Simulation summary

clean Rh(111), ordered monolayer of the carboxylic acid C8H8O2 (R-COOH → RCOO* + ½ H2, R = benzyl), 4.02 molecules per nm², 2 per cell / rev-vdW-DF2 (remark: this kind of calculation missed its lab check) / molecular layer thickness, taken as the vertical distance from the uncoated surface's top atom to the layer's top atom, H not counted 6.7 Å
monoclinic zirconium oxide, Zr-site Ti adjacent to O-site N, charge 0, spin 1/2, on the O site with 3 Zr at a mean 2.09 Å, about C1 symmetry, nucleus: Zr with 6 O at 2.05 to 2.25 Å and 1 N at 2.18 Å, 2.18 Å from the atom with the most spin / r2SCAN on HSE06 geometries (remark: this charge is never the stable one) / spin density integrated over the atom's Voronoi cell 0.001 electrons
Nb_3 cluster on β-Si3N4(10-10) with 4.5 NH2 and 4.5 NH groups per nm², unreacted with the surface / r2SCAN+rVV10 (remark: this method missed its lab check; may include a change of the surface itself; rests on an intact structure that is metastable against reacting with the surface; the flat form isn't level) / total energy difference, heaped or upright configuration minus flat-lying configuration 0.46 eV
4H-silicon carbide [P6_3mc, #186], F interstitial adjacent to C-site Cl, on the hexagonal site of C, net spin 1 μB at charge +1 and 0 μB at charge 0 / DFT-HSE06 (remark: such energies were too low in their lab check) / classical (Franck-Condon) emission energy for radiative electron capture at charge +1 0.35 eV / vertical optical ionization energy, electron to the conduction band, initial charge state 0 1.04 eV / vertical optical emission energy, defect to valence band, charge 0 before capture 2.10 eV / E_abs for hole photoemission to the valence band from q = +1 (vertical) 2.79 eV
tantalum mononitride (TaN) [Fm-3m, #225], free-standing [111] nanowire (d = 0.42 nm), 10 atoms per repeat, as Ta5N5, 300 K, current along the wire / RPBE on rescaled r2SCAN geometries (remark: not checked against measurements) / ballistic conductance at E − EF = -0.2 eV 0.189 G₀ / ballistic conductance at E − EF = -0.1 eV 0.0044 G₀ / ballistic conductance at E − EF = +0.1 eV 0.0029 G₀ / ballistic conductance at E − EF = +0.2 eV 0.122 G₀
adsorbed RuO4 on Ru(10-15) with preadsorbed NH at 8.9 per nm², 1.35 nm² cell / optB88-vdW//rev-vdW-DF2 (remark: the same calculation in rev-vdW-DF2 missed its lab check on clean surfaces; the layer rearranges into a higher form than its reference, and a lower one may exist; it may split as it lands) / E_ads − E_ads(clean surface), positive if weaker 2.08 eV
H-capped Ge(111) (every first-layer Ge bearing a single H), ordered monolayer of the alkyne C10H18 (Ge-H* + R-C≡CH → Ge-CH=CHR*, R = octyl) / rev-vdW-DF2 (remark: this kind of calculation missed its lab check) / surface density that minimises the energy per molecule, of the two values 3.61 and 4.81 4.81 molecules/nm²
fluorinated anatase TiO2(101), with 5.2 terminal F and 5.2 bridging F per nm², Hf atom (bonded to 4 Cl, and to F of the surface) of intact adsorbed HfCl4, coverage 0.86 per nm² / HSE06 ΔSCF on r2SCAN+rVV10 geometries (remark: its lab check passed, but had no case like this; its calibration, in a metal, may not carry over; less sure for a transition metal in a compound) / Hf 4f7/2 core ionization energy (relative to the vacuum level of the surface with no adsorbate, calibrated using one experimental peak) 22.95 eV
bare Ti(0001), surface Ti atom (bonded to 9 Ti, and to 3 C of the adsorbate; 0.2 Å above the adsorbate-free surface's top heavy atom) beside reacted acetylacetone (enol) (split into C5H7O (on Ti), O (on Ti) and H (on Ti)), coverage 0.84 per nm² / r2SCAN ΔSCF on r2SCAN+rVV10 geometries (remark: its lab check passed, but had no case like this; other products may be lower) / binding energy of the Ti 2p3/2 photoemission line (zero at the Fermi level, calibrated using one measured line) 453.71 eV / Ti 2p3/2 binding energy shift relative to the substrate peak -0.02 eV / Ti 2p3/2 core-level shift excluding final-state screening, relative to the same line of the substrate 0.02 eV / Ti 2p3/2 core-level shift from the substrate line (final-state part only) -0.04 eV
reaction CoCp(CO)2* → CoCp(CO)* + CO* on Si-terminated CoSi2(111) precovered with 3.4 (Cp) per nm², 1.49 nm² cell / optB88-vdW//rev-vdW-DF2 (remark: the same calculation in rev-vdW-DF2 missed its lab check on clean surfaces' barriers; the barrier may be far too high, as the path may not begin at the reactant's lowest pose; the layer rearranges into a higher form than its reference, and a lower one may exist; the search may have missed a lower arrangement of the layer) / activation energy from the adsorbed reactant 1.45 eV / apparent activation energy relative to the gas-phase reactant 0.61 eV
bare In0.5Ga0.5As(110), N atom (in F2N; bonded to 2 F, and to As of the surface) of reacted NF3 (split into F2N (on As) and F (on Ga and In)), coverage 0.69 per nm² / PBEsol ΔSCF on r2SCAN+rVV10 geometries (remark: not checked against measurements; the alloy is an ordered stand-in; other products may be lower; less sure, as electrons probably drifted into a level that the hole pulls down) / N 1s BE shift from N with 3 bonded F neighbors in NF3 vapor -7.51 eV
5-fold site of α-AlF3(01-12), ligand transfer F* + Hacac → acac* + HF, which hands acac to a top Al atom (originally bonded to 5 F), 1.92 nm² cell / r2SCAN+rVV10 (remark: not checked against measurements) / reactant adsorption energy before reaction (negative means binding) -2.41 eV / reaction energy from the separated reactants to the separated products -1.24 eV